Simulation summary

CMoV (space group I-4m2, #119); DFT-PBEsol; bulk modulus: 231 GPa
Mo3W2 (1 0 0) surface (space group C2/m, #12), 12.8 Å film; PET-MAD-S 1.6 (machine-learned potential); surface formation energy: 3.28 J/m²